DFT results

* magnesium oxide (space group P4$_{2}$/mnm, tetragonal), -1% [001] uniaxial strain: GGA-PBE mean electron effective mass 0.36 electron masses